crystal; space group; case; theory; remark; relaxed ΔW_sep per Se atom (bulk-to-surface E_seg, negative if embrittling) [eV]; relative change in relaxed cleavage energy compared with the pristine crystal [%]; relaxed W_sep (total for the two surfaces) [J/m²]
cubic CoSi2; #225; cleavage through a sheet of Se on Si sites in the (111) plane, fluorite-type structure, 2.05 Se per nm² (1 per 4 primitive surface cells), charge-neutral cell, cleaved between atomic planes 1.53 Å apart, Si-terminated on both sides; RPBE on rescaled r²SCAN geometries; not checked against measurements; -2.20; -26.7; 1.925